PBEsol gives Sr2Li3Al4Si (P-4m2) a bulk modulus of 42 GPa.
PET-OMat-S (machine-learned potential) gives InFe<sub>2</sub>Mn (Fm-3m) (remark: not the ground state) a bulk modulus of 200 GPa.